Calculated properties

- F-covered α-cristobalite SiO2(101), 4.9 F per nm², ligand transfer F* + BI3 → I* + BFI2, which hands I to a top Si atom (originally bonded to 3 O and 1 F), 1.63 nm^2 surface supercell: ωB97M-V//r²SCAN+rVV10 (remark: not checked against measurements) adsorption energy before reaction (negative if bound) -0.46 eV, reaction energy (from the separated reactants to the separated products) -0.11 eV, reaction energy (from the separated reactants to the adsorbed products, before desorption) -0.55 eV, desorption energy of the gaseous product 0.43 eV
- Ge(100)-(2×1), with one H on each dimer atom, etch step (*Ge)Ge(OH)3 + HF(g) → *GeH + GeF(OH)3(g) (HF breaking the last Ge-Ge back bond; once the site has reacted with 2 H2O), 1.28 nm² cell: HSE06-D3(BJ)//r²SCAN+rVV10 with a ωB97M-V cluster correction (remark: not checked against measurements) adsorption energy before reaction (negative if bound) -0.50 eV